Simulation summary

- Ni3Cu3Sn2 [R-3m]: DFT (PBEsol) D(E) averaged from about 0.2 eV below to about 0.2 eV above EF 0.413 states/eV per atom
- tetragonal RuNiGeSi [P4mm]: DFT (PBE) D(E) averaged from about 0.2 eV below to about 0.2 eV above EF 0.362 states/eV per atom, average Fermi velocity 4.732 10⁵ m/s
- trigonal AgCuAl [P3m1], ε_[0001] = +2.4%, uniaxial: DFT (PBE) D(E) averaged from about 0.2 eV below to about 0.2 eV above EF 0.308 states/eV per atom, average Fermi velocity 9.249 10⁵ m/s
- Nb2CS MAX phase [P6_3/mmc]: DFT (LDA) (remark: doubtful) D(E) averaged from about 0.2 eV below to about 0.2 eV above EF 0.445 states/eV per atom
- tetragonal Sr2NbTiO6 [P4/mmm], +2.25% shear, axes [110] and [001]: DFT (r2SCAN) D(E) averaged from about 0.2 eV below to about 0.2 eV above EF 0.203 states/eV per atom
- rocksalt titanium carbide [Fm-3m]: rSCAN D(E) averaged from about 0.2 eV below to about 0.2 eV above EF 0.129 states/eV per atom
- orthorhombic titanium monosilicide [Cmmm], biaxial ε∥ = +0.8%, (010) plane: AM05 D(E) averaged from about 0.2 eV below to about 0.2 eV above EF 0.522 states/eV per atom, E_strained − E_unstrained 0.992 meV/atom, average in-plane stress (tensile positive) 1.593 GPa
- AuBeSb [P63mc]: DFT (PBEsol) D(E) averaged from about 0.2 eV below to about 0.2 eV above EF 0.133 states/eV per atom, polycrystalline shear modulus in the Voigt-Reuss-Hill approximation 24.39 GPa, aggregate Young's modulus Y (VRH) 65.71 GPa, C11 128.3 GPa, C12 74.45 GPa, C13 42.31 GPa
- tetragonal Ba3NiP2O [P4/mmm]: DFT (r2SCAN) D(E) averaged from about 0.2 eV below to about 0.2 eV above EF 0.186 states/eV per atom, DOS spin polarization near EF -19.11 %, highest spin magnetic moment among all atomic sites 1.044 μB
- cubic AlLa [Pm-3m]: r2SCAN+SOC D(E) averaged from about 0.2 eV below to about 0.2 eV above EF 0.302 states/eV per atom, average Fermi velocity 5.315 10⁵ m/s
- Ba2TiTaO6 [P4/mmm], -3% biaxial strain in the (110) plane: DFT (PBE) D(E) averaged from about 0.2 eV below to about 0.2 eV above EF 0.213 states/eV per atom, E_strained − E_unstrained 27.77 meV/atom, average in-plane stress (tensile positive) -11.57 GPa
- orthorhombic Hf2NSe [Pmm2], with the lattice vectors of Hf2NS: DFT (PBE) D(E) averaged from about 0.2 eV below to about 0.2 eV above EF 0.467 states/eV per atom, average Fermi velocity 3.889 10⁵ m/s
- NbWS4, two-dimensional (2D) nanosheet: DFT (PBE) D(E) averaged from about 0.2 eV below to about 0.2 eV above EF 0.443 states/eV per atom, mean 2D Young's modulus 113.5 N/m
- B2 WMo: DFT (PBEsol) D(E) averaged from about 0.2 eV below to about 0.2 eV above EF 0.525 states/eV per atom, average Fermi velocity 6.267 10⁵ m/s
- AlBNP [P-6m2]: rSCAN D(E) averaged from about 0.2 eV below to about 0.2 eV above EF 0.466 states/eV per atom, average Fermi velocity 3.862 10⁵ m/s
- Mg7Li [P-6m2], -1% biaxial strain in the (0001) plane: PBE+D4 D(E) averaged from about 0.2 eV below to about 0.2 eV above EF 0.389 states/eV per atom, E_strained − E_unstrained 1.197 meV/atom, average in-plane stress (tensile positive) -0.836 GPa
- tetragonal AgZn [P4/mmm], optimized from a Cmmm geometry: rSCAN D(E) averaged from about 0.2 eV below to about 0.2 eV above EF 0.232 states/eV per atom
- trigonal YbReMnSb2 [P3m1], ε_[0001] = +0.75%, uniaxial: DFT (PBE) (remark: 4f moments left out) D(E) averaged from about 0.2 eV below to about 0.2 eV above EF 0.477 states/eV per atom, DOS spin polarization near EF 50.13 %, highest spin magnetic moment among all atomic sites 2.547 μB, E_strained − E_unstrained 0.075 meV/atom, tension-positive uniaxial stress 0.381 GPa
- tetragonal Ru4BiP [P4mm]: DFT (PBEsol) D(E) averaged from about 0.2 eV below to about 0.2 eV above EF 0.944 states/eV per atom
- cubic Au3La [Fm-3m], with the lattice vectors of Mg3La: PBEsol+SOC (remark: doubtful) D(E) averaged from about 0.2 eV below to about 0.2 eV above EF 0.320 states/eV per atom
- monoclinic RuIr5 [C2/m], ε_[001] = -3.6%, uniaxial: optB88-vdW D(E) averaged from about 0.2 eV below to about 0.2 eV above EF 0.845 states/eV per atom
- trigonal Ag2InSn [P3m1], biaxial ε∥ = +2%, (0001) plane: DFT (r2SCAN) (remark: doubtful) D(E) averaged from about 0.2 eV below to about 0.2 eV above EF 0.335 states/eV per atom
- tetragonal SrGaSi2 [P4/mmm], at 0.5 GPa: DFT (r2SCAN) D(E) averaged from about 0.2 eV below to about 0.2 eV above EF 0.501 states/eV per atom
- TlInSSe [P4/mmm], at 2 GPa: DFT (PBE) D(E) averaged from about 0.2 eV below to about 0.2 eV above EF 0.472 states/eV per atom, average Fermi velocity 7.581 10⁵ m/s
- Hf3SSe3Te2, two-dimensional (2D) nanosheet: DFT (PBEsol) D(E) averaged from about 0.2 eV below to about 0.2 eV above EF 0.215 states/eV per atom
- tetragonal PtNiCu6 [P4/mmm], biaxial ε∥ = +3%, (001) plane: DFT (PBEsol) D(E) averaged from about 0.2 eV below to about 0.2 eV above EF 0.463 states/eV per atom, E_strained − E_unstrained 3.368 meV/atom, average in-plane stress (tensile positive) 1.669 GPa
- tetragonal TaVN2 [P4/mmm], at 2.5 GPa: DFT (PBEsol) D(E) averaged from about 0.2 eV below to about 0.2 eV above EF 0.719 states/eV per atom
- cubic Lu3AlN [Pm-3m]: DFT (PBEsol) D(E) averaged from about 0.2 eV below to about 0.2 eV above EF 0.370 states/eV per atom
- orthorhombic RuNiSnSi [Pmn2_1], biaxial ε∥ = +0.8%, (100) plane: DFT (r2SCAN) D(E) averaged from about 0.2 eV below to about 0.2 eV above EF 0.415 states/eV per atom
- tetragonal Ba2TiNbO6 [P4/mmm]: SCAN D(E) averaged from about 0.2 eV below to about 0.2 eV above EF 0.201 states/eV per atom
- rhombohedral WTi4C5 [R-3m], ε_[0001] = +1.2%, uniaxial: DFT (PBE) D(E) averaged from about 0.2 eV below to about 0.2 eV above EF 0.234 states/eV per atom, E_strained − E_unstrained 1.974 meV/atom, tension-positive uniaxial stress 5.327 GPa
- rhombohedral InGa [R-3m]: RPBE (remark: doubtful) D(E) averaged from about 0.2 eV below to about 0.2 eV above EF 0.404 states/eV per atom